Simulation summary

- amorphous InGaZnO<sub>4</sub> quenched at 270 K/ps, O atom (bonded to 1 In, 1 Ga and 2 Zn; 3.79 Å from the defect) at an O vacancy holding two H (charge 0; as two H on metals; the missing O was bonded to 2 In and 2 Zn; nearest metals Zn at 1.8 Å, Zn at 2.0 Å, In at 2.2 Å, Ga at 3.4 Å and Ga at 3.5 Å): r2SCAN (remark: not checked against measurements; a learned potential made the glass; includes a lasting rearrangement of the glass; with the core hole its sign may differ) O 1s BE shift (initial state only) vs. mean O BE of the defect-free film 0.46 eV, O 1s binding energy shift without final-state effects, relative to the same atom in the absence of the defect -0.07 eV